Calculated properties

[r²SCAN] CaIrSn2 (space group Cmcm), r2SCAN structure, axes a < c < b: Sharvin conductance per unit area through the (001) plane = 0.367 ×10¹⁵ S/m², Sharvin conductance per unit area through the (100) plane = 0.433 ×10¹⁵ S/m², Sharvin conductance per unit area through the (010) plane = 0.272 ×10¹⁵ S/m², Sharvin conductance per unit area through the (110) plane = 0.416 ×10¹⁵ S/m², Sharvin conductance per unit area through the (101) plane = 0.424 ×10¹⁵ S/m², Sharvin conductance per unit area through the (011) plane = 0.350 ×10¹⁵ S/m²
[PBEsol] hexagonal La-Ru-Pb compound La5RuPb3 (space group P6_3/mcm, no. 193), DFT-r2SCAN optimised crystal structure: Sharvin conductance per unit area through the (0001) plane = 0.296 ×10¹⁵ S/m², Sharvin conductance per unit area through the (10-10) plane = 0.154 ×10¹⁵ S/m², Sharvin conductance per unit area through the (11-20) plane = 0.155 ×10¹⁵ S/m², Sharvin conductance per unit area through the (10-11) plane = 0.248 ×10¹⁵ S/m²
[r2SCAN with spin–orbit coupling] orthorhombic lanthanum indium silicide (La2InSi2) (space group Pbam, no. 55), structure optimized with r2SCAN, axes chosen so that b > a > c: Sharvin conductance per unit area through the (111) plane = 0.291 ×10¹⁵ S/m²
[PBEsol] filled skutterudite BaOs4Sb12, DFT-r2SCAN optimised crystal structure: Sharvin conductance per unit area through the (001) plane = 0.220 ×10¹⁵ S/m², Sharvin conductance per unit area through the (110) plane = 0.227 ×10¹⁵ S/m², Sharvin conductance per unit area through the (111) plane = 0.230 ×10¹⁵ S/m²
[PBEsol] Pd2Tl (space group Pnma), r2SCAN structure, axes b < a < c: Sharvin conductance per unit area through the (001) plane = 0.616 ×10¹⁵ S/m², Sharvin conductance per unit area through the (100) plane = 0.324 ×10¹⁵ S/m², Sharvin conductance per unit area through the (010) plane = 0.531 ×10¹⁵ S/m², Sharvin conductance per unit area through the (110) plane = 0.474 ×10¹⁵ S/m², Sharvin conductance per unit area through the (101) plane = 0.437 ×10¹⁵ S/m², Sharvin conductance per unit area through the (011) plane = 0.593 ×10¹⁵ S/m²
[HSE06] V3Ga2N (space group P4132), r2SCAN structure (remark: a lower, magnetic state may exist): Sharvin conductance per unit area through the (001) plane = 0.130 ×10¹⁵ S/m², Sharvin conductance per unit area through the (110) plane = 0.129 ×10¹⁵ S/m², Sharvin conductance per unit area through the (111) plane = 0.131 ×10¹⁵ S/m²
[PBEsol] hexagonal lanthanum iridium germanide (LaIr3Ge2) (space group P6/mmm, no. 191), DFT-r2SCAN optimised crystal structure: Sharvin conductance per unit area through the (0001) plane = 0.751 ×10¹⁵ S/m², Sharvin conductance per unit area through the (10-10) plane = 0.245 ×10¹⁵ S/m², Sharvin conductance per unit area through the (11-20) plane = 0.246 ×10¹⁵ S/m², Sharvin conductance per unit area through the (10-11) plane = 0.626 ×10¹⁵ S/m²
[HSE06] La3PbC (space group Pm-3m), r2SCAN structure: Sharvin conductance per unit area through the (001) plane = 0.291 ×10¹⁵ S/m², Sharvin conductance per unit area through the (110) plane = 0.293 ×10¹⁵ S/m², Sharvin conductance per unit area through the (111) plane = 0.297 ×10¹⁵ S/m²